Formula  Symmetry  System  Theory  Remark  Result  measured
NiAs-type ScTe  -  substitutional Mg impurity at the Sc site, 12.5% Mg doping  OFR2  -  density of states within about 0.4 eV of the Fermi level 0.711 states/eV per atom  -
hexagonal Hf2Si  P-62m  (10-10) facet, 6.3-Å-thick slab  DFT (PBEsol)  -  surface energy 2.43 J/m2  -
orthorhombic Pb7Se4Te3  Immm  neutral Se vacancy (site 1 of 2), relative to the pure elements, supercell of 28 atoms  hybrid DFT (HSE06)  doubtful: it includes the strain energy of another functional's geometry  formation energy 2.56 eV  -
monoclinic ZrTi5NbN7  Cm  substitutional P impurity at the N site (site 1 of 7), sublattice concentration 1/21  hybrid DFT (HSE06)  -  density of states within about 0.4 eV of the Fermi level 0.311 states/eV per atom  -
trigonal Ta3Nb4CN6  P3m1  -  DFT (PBEsol)  -  formation energy -1.19 eV/atom  -
trigonal In3AlN3P  P3m1  -  vdW-DF2  -  density of states within about 0.2 eV of the Fermi level 0.099 states/eV per atom  -
hexagonal NbNi3  P63/mmc  -  hybrid DFT (HSE06)  -  formation energy -0.21 eV/atom  NbNi3 (δ): formation enthalpy -130 kJ/mol
triclinic Bi2Sb2STe5  P-1  substitutional Sn impurity at the Sb site, sublattice concentration 1/6  PET-OMat-S+D3(BJ) (machine-learned potential)  -  substitution energy -0.41 eV  -
ZrRu3C  Pm-3m  Ti substituting for Zr, 1 in 8  r2SCAN+D3(BJ)  -  density of states within about 0.4 eV of the Fermi level 0.306 states/eV per atom  -
tetragonal MnFeAl4  P4/mmm  (101) facet, 11.3-Å-thick slab  WC  -  net magnetic moment 0.33 μB/atom  -
rhombohedral SrCa2Zn2Ga2  R-3m  neutral interstitial Ga, 28-atom host supercell  DFT (r2SCAN)  -  largest shift of a host atom 2.741 Å  -
CuInAl4O8  F-43m  neutral Al-on-In antisite, 56-atom cell, from the pure elements  MACE-MPA-0 (machine-learned potential)  -  formation energy -3.64 eV  -
monoclinic Hf3PTe3  P21/m  -  DFT (r2SCAN)  -  lattice constant a 8.025 Å; lattice constant b 3.910 Å; lattice constant c 11.14 Å  -
orthorhombic ZnSiN2  -  substitutional Cu impurity at the Zn site, sublattice concentration 1/8  DFT (r2SCAN)  -  lattice constant a 5.216 Å; lattice constant b 6.274 Å; lattice constant c 5.017 Å; mean distance from the doped site to its 4 nearest neighbours 2.047 Å; change in volume per atom -0.140 %  -
SrAg2Te2  I4/mmm  -  DFT (r2SCAN)  -  volume 27.9 Å³/atom  -
tetragonal Mo6PtAl  P-4m2  neutral Pt vacancy, relative to the pure elements, supercell of 32 atoms  DFT (PBEsol)  -  formation energy 3.65 eV  -